compound; space group; case; method; result
trigonal TiNb₂Mo₃N₆; #156; +2.25% shear strain between [11-20] and [1-100]; GGA-PBE; density of states within about 0.4 eV of the Fermi level 0.430 states/eV per atom
monoclinic Mo₆C₅; #12; +1.6% biaxial strain in the (001) plane; LAK; "density of states within about 0.4 eV of the Fermi level 0.576 states/eV per atom; energy relative to the unstrained cell 5.410 meV/atom; mean in-plane stress, positive in tension 4.620 GPa"
CrFePtNi; Pmm2; -; rSCAN; "density of states within about 0.4 eV of the Fermi level 0.782 states/eV per atom; largest spin moment on one atom 3.125 μB"
cubic Mn₃AlC; #221; no spin; TPSS; density of states within about 0.4 eV of the Fermi level 1.561 states/eV per atom